compound  symmetry  theory  mean Zr-site bond distance (CN = 12) [Å]
ZrNi5  C2/m  DFT (r2SCAN)  2.616